Computed values

crystal	space group	functional	largest sphere-integrated spin magnetic moment (4f moments omitted) [μ_B]
hexagonal DyCo3B2	P6/mmm	r2SCAN	0.61